Simulation summary

r²SCAN run on Ga4Ru5Zr [#123] finished: volume = 14.3 Å³/atom
r²SCAN run on Nb2Mo [I4/mmm] finished: volume = 17.1 Å³/atom